With DFT (r2SCAN), we obtain for Al2SSe2 (space group Imm2) a lowest optical phonon at the zone centre (negative if imaginary) of 95.35 cm⁻¹, a mean lattice thermal conductivity at 300 K of 12.99 W/(m K) and a mean lattice thermal conductivity at 300 K with a single isotope of each element of 13.58 W/(m K).